Simulation summary

Within r²SCAN+rVV10, the (10-11) surface of BaBi2O6 [P-31m] (11.1 Å film) is found to have a surface energy γ of 0.83 J m-2.
The (100) surface of Li3UO4 [I4/mmm] (thickness t = 4.4 Å) was studied in DFT-PBEsol, where its valence band maximum below the vacuum level equals 2.23 eV.
Zr substituting for Ti in TiMoCu [P4/nmm] (1 in 8) was studied in DFT-HSE06, where its electronic density of states near the Fermi level (within about 0.4 eV) equals 0.401 states/eV per atom.
Cs4Se2Te3S [P1] was studied in DFT-PBEsol, where its formation enthalpy equals -0.76 eV atom⁻¹.
Within DFT-r2SCAN, the (100) surface of Au4CuGa [Cmmm] (thickness t = 8.3 Å) is found to have an electronic density of states near the Fermi level (within about 0.2 eV) of 0.280 states/eV per atom.
Within DFT-r2SCAN, Zr4Ag3AuZn8 [Imm2] is found to have a formation enthalpy of -0.26 eV atom⁻¹.
Within r²SCAN+D3(BJ), an ultrathin sheet of La2PbI2 [R-3m] (2-layer stack) is found to have an energy of cleavage of 0.20 J m-2.
A tin substitutional on gallium (Sn_Ga) (next to 1 As, 2 P and 1 Sb) in Ga3PAsSb [Pmn21] (1 out of 12) was studied in DFT-HSE06 (remark: doubtful: it includes the strain energy of another functional's geometry), where its ΔE_sub equals 1.63 eV.